| Crystal | Symmetry | Theory | Reflectance (450 nm) [%] | Reflectance (550 nm) [%] | Reflectance (633 nm) [%] | Reflectance (650 nm) [%] |
|---|---|---|---|---|---|---|
| tetragonal Zr6MoAu | I4/mmm | r²SCAN | 58 | 61 | 61 | 62 |